Computed values

We ran r²SCAN on an hcp Os bicrystal boundary of symmetric tilt type, GB plane (20-21), tilt axis [1-210] and found that its nearest-neighbor Os-Os distance (shortest) is 2.41 angstrom.